SrGa$_{2}$Sb$_{2}$ in R$\bar{3}$m
functional: r2SCAN meta-GGA
ΔE$_{f}$: -0.6 eV/atom

Rb$_{5}$NdO$_{4}$ in Pmmn
functional: r2SCAN meta-GGA
ΔE$_{f}$: -1.8 eV/atom

Ti3TcZn2 in P4/mmm
functional: r2SCAN meta-GGA
ΔE$_{f}$: -0.4 eV/atom

Ag$_{16}$BeAl$_{8}$B$_{7}$S$_{31}$F in P1, treated as non-magnetic
functional: B3LYP
ΔE$_{f}$: -0.7 eV/atom